* unsupported 6-cation-layer (111) slab cleaved from ferroelectric o-Hf0.5Zr0.5O2 (Pca21), polar axis c, Hf and Zr in alternate planes, with 1 × (OH⁻ added on the positive face and H⁺ added on the negative face), doped with 1 Ge for Hf per 45 Å² cell, dopants in the outermost cation layer at the polarization's negative face: r2SCAN on r2SCAN+rVV10 geometries (remark: the same calculation in r2SCAN+rVV10 missed its lab check; includes a lasting rearrangement of the host) Ge segregation energy relative to the film center, negative when favorable -0.643 eV per Ge